According to r2SCAN + SOC, electron carriers in tetragonal LaOCl has a highest power factor normalised by the relaxation time at 300 K of 3.8 ×10¹⁰ W/(m K² s), a highest power factor normalised by the relaxation time at 600 K of 10 ×10¹⁰ W/(m K² s) and a highest power factor normalised by the relaxation time at 900 K of 16 ×10¹⁰ W/(m K² s). According to r2SCAN, Zn4SiS6 (space group #9) (remark: signs depend on the cell's orientation) has an e11 coefficient of -0.13 C/m2, an e12 coefficient of -0.01 C/m2, an e13 coefficient of 0.07 C/m2, an e15 coefficient of -0.05 C/m2, an e24 coefficient of -0.09 C/m2 and an e26 coefficient of 0.10 C/m2.